First-principles data

Task: estimate the DFT (r2SCAN) result for ZrVO4 (P2/c).
Answer: calculated Kane energy at the minimum direct band gap 0.02 eV

Task: estimate the DFT (r2SCAN) result for TiGeO4 (No. 65).
Answer: calculated Kane energy at the minimum direct band gap 0.00 eV

Task: estimate the DFT (r2SCAN) result for magnesium zinc oxide (MgZn7O8) (No. 156) (gap: HSE06, wavelength: 532, thickness: 500).
Answer: calculated Kane energy at the minimum direct band gap 3.21 eV

Task: estimate the r2SCAN+rVV10 result for Ge2TeSe2 (No. 9) (gap: HSE06, wavelength: 589, thickness: 500).
Answer: calculated Kane energy at the minimum direct band gap 0.08 eV